First-principles data

Within r2SCAN, $\mathrm{Hf_{Al}}$ (site 1 of 2) in D022 Al$_{3}$Nb (I4/mmm) (1 out of 27) is found to have a density of states N(E) averaged over approximately E$_{F}$ ± 0.4 eV of 0.178 states/eV per atom.
Within HSE06, $\mathrm{Ta_{W}}$ in AlWO$_{4}$ (Cmmm) (1 out of 4) (remark: doubtful: the cell's symmetry or starting geometry may have kept it from a lower structure) is found to have a density of states N(E) averaged over approximately E$_{F}$ ± 0.4 eV of 0.111 states/eV per atom.
Within vdW-DF, $\mathrm{Ba_{Cs}}$ in VCs$_{2}$Cl$_{4}$Br$_{2}$ (I4/mmm) (1 out of 8) is found to have a density of states N(E) averaged over approximately E$_{F}$ ± 0.4 eV of 0.417 states/eV per atom, a spin polarization near the Fermi level of 99.71 %, a total magnetization of the cell of 5 μB and a largest atomic spin magnetic moment of 1.333 μB.
Within LDA, In7N3P3As (Cm) is found to have a density of states N(E) averaged over approximately E$_{F}$ ± 0.4 eV of 0.054 states/eV per atom.
Within PBEsol, $\mathrm{Ca_{Mg}}$ in Ir$_{2}$Sc$_{3}$Mg (P4/mmm) (1 out of 4) is found to have a density of states N(E) averaged over approximately E$_{F}$ ± 0.4 eV of 0.669 states/eV per atom.
$\mathrm{Sb_{Ti}}$ in A15 IrTi$_{3}$ (Pm$\bar{3}$n) (1 out of 24) was studied in PBEsol, where its density of states N(E) averaged over approximately E$_{F}$ ± 0.4 eV equals 1.233 states/eV per atom.
Within LDA, $\mathrm{Au_{Pt}}$ in GaPtGe (F$\bar{4}$3m) (1 out of 8) is found to have a density of states N(E) averaged over approximately E$_{F}$ ± 0.4 eV of 0.295 states/eV per atom.
CrV$_{7}$ (I4/mmm) was studied in PBEsol, where its density of states N(E) averaged over approximately E$_{F}$ ± 0.4 eV equals 1.494 states/eV per atom.
A neutral Nb vacancy (site 2 of 5) in Ta3Nb5P8 (Cm) (32-atom cell) was studied in r2SCAN+SOC, where its density of states N(E) averaged over approximately E$_{F}$ ± 0.4 eV equals 0.360 states/eV per atom.
$\mathrm{Co_{Mn}}$ in ordered Zr$_{0.5}$Ti$_{1.5}$Mn (P4/mmm) (dopant: Co, 12.5%) was studied in PBEsol, where its density of states N(E) averaged over approximately E$_{F}$ ± 0.4 eV equals 1.086 states/eV per atom.
Within HSE06, Pd5Zn6 (C2/m) is found to have a density of states N(E) averaged over approximately E$_{F}$ ± 0.4 eV of 0.252 states/eV per atom.
Within WC, neutral $\mathrm{Vac_{Ti}}$ in InFe$_{4}$Ti (F$\bar{4}$3m) (periodic cell with 24 atoms) (remark: doubtful) is found to have a density of states N(E) averaged over approximately E$_{F}$ ± 0.4 eV of 0.899 states/eV per atom, a spin polarization near the Fermi level of -17.94 %, a total magnetization of the cell of 27.89 μB and a largest atomic spin magnetic moment of 1.945 μB.
$\mathrm{Ga_{Pb}}$ in ZrRu$_{2}$PbO$_{6}$ (R3) (1 out of 4) was studied in PBEsol, where its density of states N(E) averaged over approximately E$_{F}$ ± 0.4 eV equals 0.566 states/eV per atom, its spin polarization near the Fermi level equals -26.75 %, its total magnetization of the cell equals 6.154 μB and its largest atomic spin magnetic moment equals 0.694 μB.
$\mathrm{Sc_{Pt}}$ in AlCuPt$_{2}$ (P4/mmm) (1 out of 16) was studied in HSE06, where its density of states N(E) averaged over approximately E$_{F}$ ± 0.4 eV equals 0.221 states/eV per atom.
La2Cu3Pd3Al (P1) was studied in MS-B86bl, where its density of states N(E) averaged over approximately E$_{F}$ ± 0.4 eV equals 0.495 states/eV per atom.
Within r2SCAN, neutral $\mathrm{H_{i}}$ in Cu$_{2}$GeTe$_{3}$ (Cc) (periodic cell with 36 atoms) is found to have a density of states N(E) averaged over approximately E$_{F}$ ± 0.4 eV of 0.248 states/eV per atom.
Within PBEsol, $\mathrm{Ni_{Pt}}$ (next to 1 Mg and 11 Pt) in Pt$_{8}$Mg (I4/mmm) (1 out of 24) is found to have a density of states N(E) averaged over approximately E$_{F}$ ± 0.4 eV of 1.066 states/eV per atom.
Within HSE06, Bi$_{2}$Sc$_{6}$SbSe$_{3}$ (C2/m) is found to have a density of states N(E) averaged over approximately E$_{F}$ ± 0.4 eV of 0.395 states/eV per atom, a polycrystalline shear modulus in the Voigt-Reuss-Hill approximation of 46.49 GPa, an isotropic Young's modulus in the Voigt–Reuss–Hill (VRH) scheme of 115.9 GPa, a highest zone-center phonon frequency of the computed cell of 232.4 cm-1, a Poisson's ratio (Voigt–Reuss–Hill average) of 0.247 and a longitudinal wave velocity of the polycrystalline aggregate of 4.694 km s⁻¹.
Within HSE12s, Fe substituting for Ti (site 1 of 2) in HfTi5Nb2N8 (I4/mmm) (20% Fe) (remark: doubtful: this method may have relaxed the cell to another structure than the given one) is found to have a density of states N(E) averaged over approximately E$_{F}$ ± 0.4 eV of 0.203 states/eV per atom, a spin polarization near the Fermi level of -20.05 %, a total magnetization of the cell of 3.859 μB and a largest atomic spin magnetic moment of 3.550 μB.
A neutral Ga-on-Si antisite in Pt2GaSi (P21/m) (32-atom cell) was studied in r2SCAN+SOC, where its density of states N(E) averaged over approximately E$_{F}$ ± 0.4 eV equals 0.223 states/eV per atom.
A neutral Mg-on-In antisite (3-fold site) in Mg2La3In4 (C2/m) (36-atom cell) was studied in r2SCAN, where its density of states N(E) averaged over approximately E$_{F}$ ± 0.4 eV equals 0.605 states/eV per atom.
Within HSE06, $\mathrm{Ca_{Zr}}$ (8-fold site) in Mn5Si3-type Zr$_{5}$Si$_{3}$ (dopant: Ca, 5%) is found to have a density of states N(E) averaged over approximately E$_{F}$ ± 0.4 eV of 0.384 states/eV per atom.
Within r2SCAN+rVV10, neutral $\mathrm{Vac_{Hf}}$ (site 2 of 2) in NbZr$_{2}$Hf$_{2}$S$_{10}$ (P3m1) (periodic cell with 45 atoms) (remark: doubtful: the cells may differ in a second way, such as a distortion that only some of them made, so their differences needn't come from the stated change) is found to have a density of states N(E) averaged over approximately E$_{F}$ ± 0.4 eV of 0.113 states/eV per atom.
BiSn$_{2}$Ba$_{3}$O$_{9}$ (P$\bar{3}$m1) was studied in r2SCAN, where its density of states N(E) averaged over approximately E$_{F}$ ± 0.4 eV equals 0.086 states/eV per atom.